Computed values

| Compound | Symmetry | Case | Theory | Remark | Result |
|---|---|---|---|---|---|
| Al5Ni2TaTi2 | P4/mbm | - | GGA-PBEsol | - | D(E) averaged from about 0.4 eV below to about 0.4 eV above E_F 0.635 states/eV per atom; G_H 79.74 GPa; Young's modulus (Voigt–Reuss–Hill average) 202.6 GPa; elastic constant C11 226.2 GPa; elastic constant C12 112.6 GPa; elastic constant C13 95.46 GPa |
| Co2Hf3Si2Ge | Cmc2_1 | - | SevenNet-0 (machine-learned potential) | - | B_0 166 GPa |
| Rb2ZrBr6 | Fm-3m | (111) surface, 6.1 Å film | HISS | doubtful: it includes the strain energy of another functional's geometry | γ_surf 0.05 J m-2 |
| CoLa2MgC | P4/mmm | silicon at the carbon position (Si(C)), substitution level 1/6 | r²SCAN | - | substitutional energy 0.28 eV |
| SbP5 | P21/m | (001) surface, 16.3 Å film | PBEsol+D3(BJ) | doubtful: it includes the strain energy of another functional's geometry | γ_surf 0.83 J m-2 |
| Ru5Co | R32 | (10-10) surface, 6.6 Å film | GGA-PBEsol | doubtful | γ_surf 3.66 J m-2 |
| B11 AuTi | P4/nmm | zirconium at the gold position (Zr(Au)), with 25% zirconium | HSEsol | - | D(E) averaged from about 0.4 eV below to about 0.4 eV above E_F 0.765 states/eV per atom |
| O1-NiO2 | P-3m1 | - | PBEsol+DMFT | - | largest paramagnetic-state d-shell local moment at long times 0.031 μ_B; max. d-shell μ_inst 1.191 μ_B |